DFT results

| Crystal | Space group | Functional | Result | experiment |
|---|---|---|---|---|
| In3GaN4 | Cm | r2SCAN meta-GGA | energy of formation -0.19 eV/atom | - |
| B2O3 | C2 | r2SCAN+rVV10 | calculated band gap 7.04 eV | B2O3 (α, hexagonal, P3121): band gap = 9.0 eV |
| NbS2BrCl | P-1 | r2SCAN+rVV10 | volume 23.1 Å³/atom | - |
| AgB2 | P-6m2 | DFT (PBEsol) | net moment 0.00 μB/atom | - |
| Tc2B2C | P6_3/mmc | time-dependent LDA | main peak of electron energy loss by TDDFT 28.4 eV | - |
| BiInCs2H2 | Imm2 | r2SCAN meta-GGA | net moment 0.00 μB/atom | - |
| Cu2Ti | Cmcm | r2SCAN meta-GGA | net moment 0.00 μB/atom | - |
| ZrCaF6 | P2_1/m | HSE06 hybrid DFT | calculated band gap 8.38 eV | - |
| LiSCN | C2/m | r2SCAN+rVV10 | static permittivity 4.4 | - |
| ReLi4NaO6 | C2 | r2SCAN meta-GGA | volume 9.3 Å³/atom | - |
| TaTiB4 | P6/mmm | r2SCAN meta-GGA | phonon-limited resistivity at 300 K 5.6 μΩ cm | - |
| RhNiNa2Ge2 | P-4m2 | r2SCAN meta-GGA | energy of formation -0.35 eV/atom | - |